Computed values

At the r2SCAN+rVV10 level, a (11-20) film of GaP (about 8 Å thick, with Sb for the outermost P) shows an IP of 5.2 eV. At the rVV10 level, a sheet of GeCr2SiTe6 in R3 (1 layer) shows an IP of 5.1 eV. At the HSE06@PBE level, In3Al2P3As2(010) in Cm (4.1 Å slab) shows an IP of 5.9 eV. According to vdW-DF, clinopyroxene MgGeO3(001) (10.3 Å slab) has an IP of 6.6 eV.